First-principles data

Crystal; System; Method; Remark; Result
F-terminated m-HfO2(-111) (18.3 F nm⁻²); ligand transfer F* + BCl3 → Cl* + BFCl2, which hands Cl to a top Hf atom (originally bonded to 5 F and 3 O), cell area 1.31 nm²; rev-vdW-DF2//r²SCAN+rVV10; "r2SCAN+rVV10 missed its lab check on barriers; a lower path may exist; a surface atom is also pulled from its site; the product has a lower form; the starting site has a lower form; the surface is metastable, as it has a lower form"; maximum energy climb along the path through desorption, from any state to a later one 0.79 eV
magnesium-doped HfO2, monoclinic P21/c polymorph, 3.12% cation-site substitution, 1.56% of O sites vacant as compensation; lattice-matched to the polar phase's (001) plane under -2% biaxial strain, own minimum-energy orientation, cation disorder from a single Hf31MgO63 SQS; GGA-PBEsol; not checked against measurements; "shortest lattice parameter of the pseudocubic cell 4.915 Å; intermediate edge length of the pseudocubic cell 5.116 Å; largest of the three pseudocubic cell lengths 5.345 Å"